Ta self-diffusion along the Σ7 (321)[-111] symmetric tilt grain boundary in bcc Ta
functional: DFT (r2SCAN)
remark: this method missed its lab check; metastable, as the host can rebuild around the defect
energy required to form a Ta self-interstitial: 1.55 eV